Relaxed structures from a DFT study of interstitial Si near the interface of SiO2 on Si3N4

They can include metastable forms and reference structures, such as a clean host or a free molecule. Learned potentials proposed many of the starting structures, and made any amorphous part.

A periodic cell (H22N162O150Si195), relaxed in HSE06:
529
Lattice="11.3 11.3 0 -11.3 11.3 0 0.0291 0.0511 25.4063" pbc="T T T"
O 6.307 10.143 0.136
O -4.993 10.153 0.143
Si -4.436 8.629 0.243
Si 6.869 8.623 0.244
Si -8.082 9.747 0.316
Si 3.219 9.728 0.302
O -0.81 10.59 0.329
O 10.497 10.588 0.334
O -2.287 5.897 0.367
N 1.798 6.479 0.351
N -0.579 7.871 0.436
O -2.293 17.216 0.36
N 1.798 17.784 0.353
N -0.575 19.175 0.441
Si -1.653 2.258 0.704
Si -1.669 13.564 0.706
O 5.002 5.919 0.796
N -7.104 8.382 0.814
N 4.194 8.368 0.817
O 4.99 17.233 0.802
N 1.678 9.272 0.872
N 1.682 20.58 0.889
O -0.207 2.958 0.963
O -0.221 14.263 0.956
Si 1.162 2.031 1.074
N 3.784 11.147 1.076
N -7.513 11.157 1.102
Si 1.148 13.337 1.062
Si -5.162 16.098 1.089
Si 6.123 16.111 1.091
N -2.99 3.101 1.29
Si 3.49 3.839 1.333
Si -5.782 10.919 1.292
Si 5.515 10.914 1.277
N -3.001 14.405 1.308
Si 3.48 15.14 1.324
Si -1.283 6.618 1.41
Si -1.287 17.921 1.412
N -5.023 12.343 1.637
N 6.276 12.342 1.61
O -8.733 13.849 1.687
O 2.556 13.851 1.67
N -6.202 14.817 1.733
N 5.09 14.822 1.722
N -4.672 7.967 1.828
N 6.63 7.967 1.833
N -2.031 12.182 1.839
N 9.275 12.181 1.838
Si -0.677 11.135 1.885
Si 10.63 11.133 1.891
N -0.085 5.517 2.006
Si 1.534 6.142 1.972
N -0.092 16.817 2.008
Si 1.528 17.444 1.973
Si -3.518 12.906 2.095
Si 7.782 12.903 2.072
N 0.69 0.886 2.223
N 0.676 12.194 2.216
N 2.723 4.97 2.342
N 2.717 16.271 2.335
N -4.184 5.289 2.431
Si -6.263 8.425 2.377
Si 5.037 8.422 2.378
N -4.183 16.588 2.436
Si 1.308 9.2 2.569
Si 1.314 20.503 2.585
Si -5.773 13.463 2.738
Si 5.525 13.462 2.71
Si -3.257 3.9 2.797
N -6.084 10.062 2.806
N 5.207 10.063 2.795
Si -3.261 15.201 2.82
Si -3.896 6.931 2.949
N -2.142 7.115 2.893
H -1.023 9.06 2.938
N -0.312 9.778 2.852
Si -7.531 11.028 2.896
Si 3.757 11.027 2.869
N -2.145 18.407 2.903
N -0.308 21.08 2.864
Si -3.9 18.228 2.957
H -1.017 20.361 2.954
N 1.485 7.552 3.078
N 1.481 18.852 3.083
N -4.218 13.854 3.432
N 7.08 13.853 3.404
Si -0.309 4.623 3.456
H 3.634 6.891 3.477
N -8.902 10.188 3.522
N 2.384 10.195 3.498
Si -0.312 15.92 3.46
H 3.631 18.199 3.485
N -6.98 12.57 3.649
N 4.31 12.573 3.61
N 0.885 3.427 3.746
N -1.801 3.856 3.731
N -6.889 7.501 3.695
N 4.415 7.491 3.695
N 0.884 14.728 3.74
N -1.801 15.147 3.746
Si 0.724 1.695 3.836
Si 0.711 12.998 3.831
Si 2.386 15.544 3.845
Si 2.39 4.241 3.852
H -1.558 1.866 4.111
H -1.565 13.18 4.117
N -0.817 1.276 4.453
Si -1.633 6.73 4.528
N -0.827 12.593 4.47
Si -1.64 18.004 4.535
N -0.13 6.004 4.641
N -4.462 7.389 4.572
N 6.835 7.375 4.585
N -0.128 17.296 4.646
N 2.427 5.669 4.732
Si 1.354 6.921 4.721
N 2.426 16.97 4.727
Si 1.355 18.222 4.727
N -9.326 12.443 4.914
N 1.971 12.447 4.892
N 3.439 3.525 4.998
N 3.448 14.83 4.98
N -2.847 5.566 5.111
Si -9.384 10.718 5.11
Si 1.9 10.723 5.089
Si -7.762 13.163 5.121
Si 3.535 13.166 5.079
N -2.86 16.841 5.118
Si -6.039 7.22 5.158
Si 5.254 7.202 5.163
H 7.454 13.75 5.174
H -3.883 13.751 5.258
Si -2.254 4.028 5.447
Si -2.261 15.31 5.467
N 0.335 10.429 5.672
N 0.351 21.701 5.679
N -2.03 7.803 5.832
Si -1.008 11.629 5.812
Si 10.307 11.59 5.776
N -2.025 19.057 5.85
Si -3.5 6.862 5.912
N 8.101 13.998 5.932
Si 3.334 16.294 5.945
Si -3.508 18.137 5.926
Si 3.317 4.987 5.963
N 4.879 5.659 6.029
N -3.221 14.004 5.998
N 4.89 16.975 6.006
N 1.864 7.697 6.208
N 3.089 10.135 6.211
H 5.601 10.678 6.244
N 1.886 18.997 6.212
N -8.204 10.149 6.25
N -2.368 10.706 6.324
N 8.951 10.651 6.259
H -0.454 5.018 6.378
H -0.437 16.291 6.363
H -5.722 10.683 6.47
N -6.207 8.284 6.559
N 5.075 8.275 6.553
N 4.219 12.821 6.635
N -1.119 4.305 6.651
N -7.109 12.841 6.705
N -1.107 15.589 6.651
Si -7.917 8.527 6.799
Si 3.364 8.518 6.787
Si -1.995 9.096 6.896
Si 4.355 11.11 6.87
Si -1.988 20.36 6.891
Si -7.005 11.138 6.997
N -0.562 0.831 7.32
N 2.282 5.16 7.367
N -4.273 6.568 7.389
Si 0.378 10.639 7.377
N -0.545 12.143 7.356
N 2.321 16.468 7.362
Si -5.495 16.561 7.442
Si 5.825 16.578 7.41
N -4.291 17.847 7.402
Si 0.365 21.923 7.386
Si 7.498 13.775 7.514
Si -3.794 13.78 7.603
N 6.102 14.847 7.594
Si 1.836 6.785 7.731
N 7.706 9.147 7.729
Si 8.012 10.877 7.724
N -5.212 14.835 7.685
Si 1.867 18.086 7.736
N -3.568 9.169 7.785
Si -3.264 10.905 7.836
N 6.831 12.144 7.849
Si -4.942 8.146 7.861
Si 6.334 8.128 7.852
N -0.525 9.285 7.934
N -0.529 20.563 7.949
N -4.467 12.168 7.982
Si 4.726 13.841 8.019
N 1.66 11.499 8.133
Si -6.617 13.856 8.115
Si -1.045 3.787 8.239
N -9.665 11.495 8.156
N 0.639 14.441 8.235
Si -1 15.066 8.234
N 0.583 3.145 8.273
N 3.18 7.672 8.309
N 3.197 18.991 8.325
Si 0.532 1.481 8.417
Si 0.563 12.783 8.445
N -2.364 2.7 8.495
N -2.313 13.985 8.539
Si 1.948 4.062 8.628
N 4.301 10.796 8.59
Si 2.004 15.347 8.605
N -7.079 10.85 8.725
N 3.334 14.393 8.843
N 4.951 16.845 8.836
N 4.909 5.531 8.855
N 0.579 6.95 8.917
N -8.043 14.388 8.895
N 0.619 18.233 8.931
N 8.88 11.149 9.181
Si 5.713 11.645 9.166
Si 0.26 8.605 9.272
Si 2.694 10.903 9.335
N -2.366 11.172 9.289
Si -5.633 11.685 9.268
Si 0.252 19.878 9.295
Si -6.967 7.012 9.431
Si 4.301 7.006 9.436
N 5.622 8.133 9.463
N -5.654 8.152 9.474
Si -8.707 10.959 9.45
N -1.097 4.863 9.573
Si 9.406 12.746 9.577
N 5.189 13.154 9.618
N -1.04 16.139 9.57
H -6.023 16.274 9.616
H 5.322 16.283 9.591
Si -1.817 12.777 9.688
N -6.221 13.167 9.739
N 1.747 9.512 9.81
N 1.692 20.832 9.874
N -0.217 1.258 9.972
H -1.953 4.846 10.105
N 1.677 4.845 10.147
N -0.113 12.625 10.061
H -1.882 16.097 10.121
N 1.74 16.103 10.14
Si 0.219 5.758 10.183
Si 0.282 17.017 10.182
N 6.469 10.639 10.28
N -4.829 10.669 10.335
Si 3.693 13.587 10.349
Si -7.765 13.596 10.432
N 2.648 12.207 10.55
Si -3.256 11.23 10.741
Si 8.053 11.16 10.671
N -8.906 12.278 10.687
Si 5.87 9.132 10.838
N -0.376 8.713 10.861
Si -5.427 9.15 10.856
N -0.397 19.934 10.88
N 3.843 6.49 11.025
H -2.511 7.118 10.996
N -2.912 12.938 10.999
N 8.435 12.859 10.969
N 3.882 17.768 11.01
H -2.497 18.281 11.021
Si 2.881 5.037 11.338
Si 1.046 12.25 11.317
Si 2.959 16.293 11.319
Si 0.632 0.838 11.377
Si 1.205 9.224 11.412
Si 1.16 20.483 11.464
Si -1.339 7.598 11.742
N 3.707 14.742 11.674
N -7.715 14.787 11.721
N -0.163 6.292 11.815
N -0.114 17.51 11.819
Si -1.327 18.784 11.753
O 7.05 8.733 11.912
N -6.843 9.13 11.903
N 4.472 9.162 11.908
O -4.248 8.803 11.954
N 1.012 10.703 12.172
N 8.699 10.743 12.231
Si -7.544 7.595 12.3
Si 3.752 7.632 12.311
N -10.408 10.644 12.271
N 2.034 8.037 12.399
N -2.703 10.915 12.375
N 2.034 19.289 12.404
Si 9.068 12.456 12.484
N -0.531 1.576 12.596
Si -2.532 12.651 12.619
O 2.263 16.7 12.743
O 2.183 5.439 12.763
Si 1.119 6.651 12.914
O 5.607 16.007 12.938
Si 1.159 17.875 12.919
Si 7.44 9.914 13.002
N 6.088 11.043 13.029
O -5.759 15.961 12.999
Si -3.944 9.993 13.061
N -5.341 11.05 13.069
N -1.209 13.529 13.187
N -1.738 8.232 13.289
Si -6.776 10.17 13.322
Si 4.605 10.232 13.311
Si 0.459 13.254 13.333
Si -6.933 14.848 13.296
Si 4.518 14.811 13.253
N -1.71 19.408 13.301
H -1.156 9.03 13.52
O -8.124 11.032 13.533
O 3.25 11.096 13.546
H -1.134 20.214 13.517
O 5.389 13.516 13.614
N -6.662 7.008 13.739
Si 1.655 10.79 13.739
O 8.025 12.934 13.656
O -3.671 13.118 13.716
O -6.276 13.44 13.676
N 4.621 7.028 13.75
Si -9.686 10.692 13.809
Si -5.29 5.944 13.902
O -3.862 6.763 13.858
Si -5.335 17.226 13.926
O -3.901 18.027 13.866
Si -5.104 12.43 14.033
Si 6.503 12.424 13.954
Si 0.075 1.858 14.145
O 1.11 14.526 14.104
O 1.124 3.07 14.221
Si -1.785 14.883 14.217
O 0.831 12.023 14.356
O 0.767 6.941 14.48
Si -2.928 7.963 14.497
O 0.804 18.116 14.496
Si -2.908 19.177 14.502
O -10.42 11.84 14.636
O 3.547 15.022 14.579
O 3.478 3.846 14.661
N -3.812 9.442 14.686
N 7.578 9.4 14.65
O 1.345 9.525 14.672
O 1.384 20.671 14.68
N -6.535 9.484 14.905
N 4.86 9.53 14.884
O -1.096 2.124 15.203
Si -6.84 7.854 15.231
Si 4.473 7.919 15.226
O -5.074 5.157 15.312
Si 1.444 8.097 15.416
Si 2.158 14.591 15.358
O -5.131 16.463 15.35
Si 2.159 3.309 15.457
O -5.1 11.786 15.53
O 6.409 11.801 15.462
Si 1.467 19.264 15.453
Si 6.293 10.164 15.625
O -1.157 14.292 15.602
Si -5.123 10.137 15.667
O 2.971 7.721 15.754
O 2.988 18.864 15.796
O -2.22 7.762 15.932
O -2.195 18.933 15.932
O 2.385 13.144 16.11
O -5.73 7.365 16.326
O -8.938 13.187 16.268
O 5.532 7.383 16.355
O 1.439 4.37 16.487
O 1.452 15.6 16.474
Si -4.994 5.959 16.708
Si -5.045 17.27 16.741
Si -1.112 1.969 16.802
O -0.861 5.808 16.848
O 0.764 8.265 16.864
O -0.914 16.929 16.937
O 0.797 19.482 16.899
O 0.054 12.31 17.047
Si -1.042 13.48 16.975
Si -2.047 6.825 17.234
O 6.148 9.951 17.239
O 8.708 12.801 17.169
O -2.519 12.917 17.227
O 0.044 0.967 17.294
O -5.236 9.898 17.275
Si 1.65 12.213 17.262
Si -2.059 18.023 17.262
Si 0.12 4.663 17.419
O -3.523 6.142 17.357
O 1.906 10.594 17.432
Si -9.653 12.183 17.384
O -3.568 17.417 17.391
O -0.816 3.365 17.52
O -9.382 10.556 17.473
Si 0.223 15.936 17.535
O 5.443 16.395 17.718
O -5.905 16.402 17.752
O -0.529 14.586 18.03
Si 1.173 9.276 18.076
Si 1.189 20.523 18.1
O -6.664 14.07 18.388
O 4.67 14.073 18.365
O -1.678 7.564 18.642
Si -5.505 10.744 18.638
Si 5.8 10.758 18.61
O -4.483 11.96 18.645
O 2.232 12.892 18.617
Si -3.37 13.077 18.576
Si 7.939 13.068 18.553
O -4.084 14.53 18.626
O 7.258 14.537 18.581
O -0.238 9.74 18.728
O 4.338 11.443 18.729
O 6.791 11.996 18.726
Si 5.783 15.193 18.722
O -1.677 18.793 18.651
O -0.24 20.969 18.724
O -6.95 11.446 18.803
O -9.074 12.835 18.751
Si -5.557 15.196 18.752
O 0.504 5.074 18.915
O 0.7 16.589 18.924
Si 3.781 12.928 19.083
O 2.053 8.42 19.17
Si -7.513 12.924 19.154
O 2.074 19.702 19.211
Si -1.349 8.884 19.544
Si -1.358 20.126 19.539
O 9.017 12.787 19.714
O -2.762 9.613 19.8
O 8.527 9.562 19.767
O -2.319 12.774 19.75
O 6.001 9.832 19.93
O -5.286 9.846 19.971
O 3.802 6.583 20.205
O -5.612 15.926 20.183
O 5.729 15.927 20.153
O 3.837 17.884 20.225
Si 0.696 4.974 20.508
Si 2.465 7.488 20.456
Si 0.754 16.333 20.525
Si 2.512 18.795 20.506
O 3.84 13.38 20.631
O 1.806 3.818 20.727
O -7.414 13.415 20.686
O 1.816 15.129 20.717
Si 7.339 9.834 20.85
O 1.279 6.45 20.899
Si -3.949 9.852 20.89
O -0.707 8.773 21.043
O 1.342 17.773 21.026
O -0.73 20.036 21.047
Si 4.797 5.628 21.082
Si 4.835 16.907 21.074
Si 8.945 12.276 21.245
O -0.675 4.548 21.313
Si -2.364 12.297 21.288
O -0.647 15.884 21.279
Si 3.098 3.255 21.515
O 7.641 11.313 21.494
Si 3.106 14.535 21.486
O -3.664 11.328 21.55
O 10.213 11.347 21.606
O -1.089 11.375 21.645
O -8.401 8.499 21.729
O 2.837 8.47 21.701
O 3.99 15.82 21.934
O 3.947 4.561 21.964
O -5.504 6.509 21.985
O 5.762 6.538 21.978
O -4.04 8.699 22.021
O 7.241 8.704 22.005
O -2.346 13.732 22.044
O 8.95 13.69 22.04
Si -0.479 9.967 22.147
Si -0.482 21.245 22.132
O 1.097 10.274 22.383
Si -1.258 14.879 22.445
O 1.095 21.557 22.357
Si -1.28 3.539 22.471
O -8.663 13.769 22.822
O 2.648 13.767 22.806
Si -4.496 7.39 22.882
Si 6.789 7.398 22.873
O -0.032 2.683 23.012
Si -9.117 9.23 22.971
Si 2.169 9.21 22.962
O -0.018 14.006 22.979
O -3.214 6.48 23.289
O -3.231 17.782 23.269
O -1.18 9.453 23.503
O -1.175 20.756 23.503
Si 1.389 2.944 23.695
O -1.997 4.31 23.702
Si 1.398 14.252 23.675
O -1.963 15.651 23.686
O 1.439 4.621 23.768
O 1.267 8.145 23.792
O 1.448 15.929 23.753
O 1.283 19.465 23.804
O 3.673 6.544 24.017
O 3.673 17.852 24.013
O 3.213 9.819 24.056
O -8.095 9.862 24.072
Si -2.975 5.36 24.447
N -5.194 7.787 24.396
N 6.107 7.782 24.397
Si -2.97 16.672 24.434
Si 2.537 5.504 24.59
Si 2.535 16.813 24.586
H -1.734 1.82 24.74
H -1.76 13.138 24.738
O 1.495 1.889 24.92
O 1.482 13.202 24.905
O -4.387 4.773 25.031
O -4.371 16.064 25.025
Si -6.601 7.173 25.141
Si 4.703 7.162 25.143
Si -1.346 9.268 25.094
Si -1.342 20.57 25.094
O 3.352 4.238 25.191
O 3.352 15.546 25.184
Si 1.075 7.994 25.384
O -2.862 8.881 25.362
O 8.442 8.88 25.36
Si 1.08 19.305 25.394
